Q: What does ωB97X-D3(BJ) give for the gas-phase oxidative addition of H₂O to RhCl(CO) to form RhH(OH)Cl(CO)?
A: The ΔS‡(298 K, 1 bar) from separated reactants on the triplet surface is -111.2 J/(mol K) and the ΔE_ZPE (triplet TS minus separated reactants) is -7.2 kJ mol⁻¹.

Task: estimate the B2GP-PLYP-D3(BJ)//ωB97X-D3(BJ) result for the gas-phase ion-pair formation e⁻ + BMe2Cl → BMe2⁺ + Cl⁻ + e⁻ (remark: not checked against measurements).
Answer: E_th (thermochemical, 0 K) 7.77 eV

Q: What does scalar-relativistic ωB97M-V give for the Si + Kr system (two neutral atoms in free space) (state: lowest found, energy reference: free atoms) (remark: not checked against measurements)?
A: The two-body interaction energy at 1.1 Å separation is 73.58 eV, the two-body interaction energy at 1.2 Å separation is 50.47 eV, the two-body interaction energy at 1.3 Å separation is 34.34 eV, the two-body interaction energy at 1.4 Å separation is 23.27 eV, the two-body interaction energy at 1.5 Å separation is 15.75 eV and the two-body interaction energy at 1.6 Å separation is 10.68 eV.

Task: estimate the r²SCAN+rVV10 result for the reaction O-H* + (O)2WF4* → (O)3WF3* + HF (later ligand exchange; following O-H* + WF6 → O-WF5* + HF and then O-H* + O-WF5* → (O)2WF4* + HF; the grafted W is bonded to two O of the surface) on amorphous SiO₂ with 4.1 OH/nm² (cell cross-section 1.45 nm² parallel to the surface) (remark: this method missed its lab check on barriers; a higher saddle may lie on the way; may be largely strain; one patch of a glass that a learned potential made).
Answer: energy barrier 1.98 eV and E_a,rev (from adsorbed products) 0.07 eV

Task: estimate the LAK on r²SCAN geometries result for a Zn atom (bonded to 4 O at 1.96 to 2.10 Å) in amorphous In-Ga-Zn oxide (In:Ga:Zn = 1:2:1) (defect-free, quenched sample 4) (remark: such values missed their lab check; a learned potential made the glass).
Answer: zinc-67 quadrupolar coupling C_Q 24.1 MHz

Task: estimate the DFT (r2SCAN) result for an O atom (bonded to 2 Ga and 1 Zn; 3.62 Å from the defect) at interstitial H (charge +1; as a hydroxyl; nearest metals Ga at 2.3 Å, Zn at 2.5 Å, Zn at 2.9 Å, In at 3.0 Å and In at 3.1 Å) in amorphous 2:2:1 indium-gallium-zinc oxide (remark: such values missed their lab check; a learned potential made the glass).
Answer: ¹⁷O C_Q 5.50 MHz and EFG tensor asymmetry 0.45

Task: estimate the DFT (r2SCAN) result for the (V_O + V_O) complex in zincite (zinc oxide) (energetically preferred configuration in each charge state) (remark: the pair may not be bound; not checked against measurements).
Answer: P_min (q = 0), lowest principal value of the elastic dipole tensor P_ij (P > 0 for expansion) -18.2 eV, second-largest principal component of the elastic dipole tensor for charge state 0 (positive if the defect expands the lattice) -17.6 eV and maximum eigenvalue of the elastic dipole tensor P_ij for q = 0 (positive = expansive) -15.4 eV

Q: What does rev-vdW-DF2//r²SCAN+rVV10 give for the reaction N-H* + HfCp2Cl2 → N-Hf(C5H5)2Cl* + HCl (HfCp2Cl2 = dichlorobis(cyclopentadienyl)hafnium) at a full inhibitor layer of acetic acid (bound by AcOH + NH2* → C2H3O2* + NH3; 4.3 per nm²) on non-crystalline Si₃N₄ with 4.3 surface NH₂ and 4.3 surface NH per square nanometer (cell footprint 1.16 nm²) (remark: not checked against measurements; its edge-sharing tetrahedra may be unusually reactive; one patch of a glass that a learned potential made; the slab has a lower form)?
A: The ΔE, separated reactants → separated products is 2.22 eV.

Task: estimate the harmonic transition-state theory on optB88-vdW//rev-vdW-DF2 result for NH₃* dissociation to NH₂* + H* at the (101̄5) surface of ruthenium (remark: the same calculation in rev-vdW-DF2 missed its lab check on barriers).
Answer: log10(k_f/s⁻¹) at 200 °C 4.4, log10(k_f/s⁻¹) at 300 °C 5.8, log10(k_f/s⁻¹) at 400 °C 6.7, log10(k_rev/s⁻¹) at 300 °C, per site at unit coverages 0.5 and base-10 logarithm of the reactive sticking coefficient at 300 °C 0.0

Task: estimate the rev-vdW-DF2//r²SCAN+rVV10 result for MoO2Cl2 adsorbed on a full inhibitor layer of aniline (bound by aniline + OH* → C6H6N* + H2O; 3.9 per nm²) on amorphous Ta2O5 with 4.7 OH per nm² (1.27 nm² cell) (remark: not checked against measurements; one patch of a glass that a learned potential made; the slab has a lower form).
Answer: energy change on adsorption of the intact molecule (negative if bound) -0.44 eV

Q: What does r²SCAN-D4//ωB97X-D3(BJ) give for gaseous Si(OH)(OMe)2 (name: hydroxodimethoxosilicon) (remark: not checked against measurements)?
A: The first vertical ionization energy is 7.78 eV, the adiabatic IP is 6.41 eV, the EA_v is 0.40 eV, the adiabatic EA is 1.20 eV and the VDE (anion) is 2.18 eV.

Q: What does RPBE//rev-vdW-DF2 give for the reaction MoCp2(NH)* + H* → MoCp(NH)* + CpH* on Mo/N-terminated β-Mo2N(001) (remark: this method puts whole depositions too far uphill; the program warned about an electronic state)?
A: The surface reaction energy ΔE, each adsorbate in its own cell is -1.28 eV.

Task: estimate the scalar-relativistic r²SCAN result for the Tc + La system (two neutral atoms in free space) (state: lowest found, energy reference: free atoms) (remark: not checked against measurements).
Answer: two-body interaction energy at 0.35 Å separation 8977.2 eV, two-body interaction energy at 0.4 Å separation 6192.7 eV, two-body interaction energy at 0.45 Å separation 4459.5 eV, two-body interaction energy at 0.5 Å separation 3295.1 eV, two-body interaction energy at 0.6 Å separation 1858.1 eV and two-body interaction energy at 0.7 Å separation 1068.4 eV

Task: estimate the r²SCAN-D4//ωB97X-D3(BJ) result for the gas-phase dissociative ionization e⁻ + InH2(NMe2) → InH(NMe2)⁺ + H + 2 e⁻ (remark: not checked against measurements).
Answer: E_th (thermochemical, 0 K) 9.50 eV

Task: estimate the CCSD(T)//ωB97X-D3(BJ) result for the gas-phase dissociative electron attachment e⁻ + Al(allyl)Me2 → Al(allyl)Me + CH3⁻ (remark: not checked against measurements).
Answer: E_th (thermochemical, 0 K) 3.37 eV

Q: What does r²SCAN-D4//PBE0-D3(BJ) give for the gas-phase reaction WO2(NMe2)2 → WO2H(NMe2) + MeN=CH2 (remark: not checked against measurements)?
A: The ΔH(298 K) of reaction is 181.9 kJ mol⁻¹.

Task: estimate the r²SCAN+rVV10 result for the reaction Ga(OiPr)* + F* + iPrOH(g) → Ga(OiPr)2* + HF(g) at a top Ga atom (originally bonded to 3 F and 2 O) on surface-fluorinated β-Ga₂O₃(010), 11.6 F nm⁻² (simulation cell with a 1.37 nm² cross-section parallel to the surface) (remark: not checked against measurements; a state may be metastable; the surface is metastable, as it has a lower form).
Answer: reaction energy of the ligand's uptake -0.05 eV

Task: estimate the optB86b-vdW on r²SCAN geometries result for Co migration by the vacancy mechanism in TiC (space group Fm-3m) (on C's site, paired with a vacancy of C, rich limits set by the pure elements or spontaneous vacancies, ignoring other compounds) (remark: the same calculation in r2SCAN missed its lab check; a lower path may be missing; diffusion in real samples may be far faster).
Answer: activation energy of diffusion with equilibrium vacancies, Ti-rich 2.12 eV and activation energy of diffusion with equilibrium vacancies, C-rich 2.98 eV

Q: What does optB88-vdW//rev-vdW-DF2 give for the dissociation of adsorbed CHC into adsorbed C2 and H on the Co/Si-terminated CoSi₂(110) surface (remark: the same calculation in rev-vdW-DF2 missed its lab check)?
A: The E_TS − E_IS, with the adsorbed reactant as initial state is 1.31 eV.

Q: What does PBE0-D3(BJ) give for the gas-phase reaction ReH(CO)5 → Re(CO)5 + H (remark: not checked against measurements)?
A: The bond dissociation enthalpy at 298 K is 292.4 kJ mol⁻¹ and the molar reaction entropy Δ_rS_m at 298 K and 1 bar is 115 J/(mol K).

Q: What does HSE06 on r²SCAN geometries give for germanium interstitial in amorphous SiO₂ (charge state +1, E_F at midgap, averaged over the lowest-energy site of each cell) (remark: not checked against measurements; a learned potential made the glass)?
A: The solution energy relative to an isolated Ge atom is -1.04 eV.

Task: estimate the RPBE//rev-vdW-DF2 result for CH₃CH(CH₃)NCH₂ adsorbed on the (010) surface of NiSi with mixed Ni/Si termination (lattice parameters b < a < c) (remark: the same calculation in rev-vdW-DF2 missed its lab check on binding energies).
Answer: harmonic ΔG_ads at 200 °C, 10 Pa 0.07 eV, harmonic ΔG_ads at 300 °C, 10 Pa 0.36 eV and harmonic ΔG_ads at 400 °C, 10 Pa 0.64 eV

Task: estimate the RPBE on rescaled r²SCAN geometries result for (111) cleavage through a layer of substitutional Ti on Al sites in cubic aluminum (space group Fm3̄m, No. 225) (Ti coverage 3.63 atoms nm⁻² or 1 per 4 primitive 1×1 cells, no net cell charge, cleavage through a 2.30 Å interlayer gap) (remark: not checked against measurements; may be of another magnetic state).
Answer: change in rigid work of separation per Ti atom relative to the pure crystal 0.46 eV, maximum traction under rigid separation (estimated at the r2SCAN peak-traction opening) 12.6 GPa and relative change in peak traction compared with the pure crystal, estimated at the r2SCAN peak opening 16.4 %

Q: What does LAK give for interstitial H in a stack of amorphous HfO2 between TaN(001) electrodes (7.7 Å from the electrode's outer plane at interface 1, in the amorphous HfO2, 8.0×10¹³ per cm²) (remark: one site in one model; only one void was searched; not checked against measurements)?
A: The defect formation energy for electrons exchanged with the electrode Fermi level, with respect to H₂ molecules is 0.16 eV.